When zinc phosphorus trisulfide [C2/m, no. 12] is calculated with r²SCAN+rVV10, the volume is 20 Å³ per atom.